Calculated properties

crystal & symmetry & case & theory & result \\
\hline
PbMg4S3Se2 & C2/m, no. 12 & - & DFT-PBEsol & heat of formation -1.18 eV per atom \\
SiCN2 & Pmn21, no. 31 & +3% biaxial strain in the (001) plane & PBEsol+D3(BJ) & direction-averaged optical dielectric constant 5.657; mean long-wavelength refractive index 2.378 \\